1. CuOTi2Zr (I4/mcm), constrained to the ZrTi2PdO lattice: HSE electronic density of states near the Fermi level (within about 0.2 eV) 0.608 states/eV per atom
2. Co7Mn (Fm-3m): GGA-PBEsol electronic density of states near the Fermi level (within about 0.2 eV) 1.441 states/eV per atom, spin polarization near the Fermi level -18.13 %, Hill shear modulus 114.2 GPa, E_Hill 286.2 GPa, elastic tensor component C11 281.7 GPa, elastic tensor component C12 148.8 GPa
3. L21 InPd2Sc, constrained to the TiPd2In lattice: GGA-PBEsol electronic density of states near the Fermi level (within about 0.2 eV) 0.474 states/eV per atom, mean Fermi speed 6.492 10⁵ m/s, ħω_p (directional average) 5.882 eV, bulk resistivity × MFP, directional mean 9.572 10⁻¹⁶ Ω m²
4. C11b Cr2Al (I4/mmm), +2% uniaxial strain along [100]: SCAN electronic density of states near the Fermi level (within about 0.2 eV) 0.737 states/eV per atom, mean Fermi speed 3.171 10⁵ m/s, energy relative to the unstrained structure 4.796 meV/atom, tension-positive uniaxial stress 5.940 GPa
5. AlInNi2Pt2Ti2 (P-4m2), uniaxial strain ∥ [001]: +0.5%: GGA-PBEsol electronic density of states near the Fermi level (within about 0.2 eV) 0.805 states/eV per atom, energy relative to the unstrained structure 0.074 meV/atom, tension-positive uniaxial stress 0.251 GPa
6. L12 Fe3Ga (Pm-3m): optB86b-vdW electronic density of states near the Fermi level (within about 0.2 eV) 0.562 states/eV per atom, mean Fermi speed 2.684 10⁵ m/s, spin polarization near the Fermi level -11.22 %, largest local spin magnetic moment μ_spin 2.321 Bohr magnetons [measured: Fe3Ga (Fm-3m): ordered moment = 1.5 μB (for Fe, 298 K, site A)]
7. hexagonal iron monogermanide (P6/mmm), +3% (10-10) biaxial strain: HSE electronic density of states near the Fermi level (within about 0.2 eV) 0.312 states/eV per atom, spin polarization near the Fermi level 0.02 %, largest local spin magnetic moment μ_spin 2.992 Bohr magnetons, energy relative to the unstrained structure 16.85 meV/atom, average in-plane stress (tensile positive) 5.561 GPa [measured: unstrained FeGe (hexagonal, P6/mmm): ordered moment = 1.7 μB (for Fe, neutron diffraction)]
8. Al3NiW2 (R-3m), uniaxial strain ∥ [0001]: -3%: OFR2 electronic density of states near the Fermi level (within about 0.2 eV) 0.390 states/eV per atom, energy relative to the unstrained structure 17.68 meV/atom, tension-positive uniaxial stress -13.68 GPa